DFT results

- Mo [Im-3m], ordered alloy with Cu on 1 of 16 Mo sites, neutral Mo15Cu cell of symmetry Pm-3m: RPBE mean lattice constant a (of the host's cell) 3.166 Å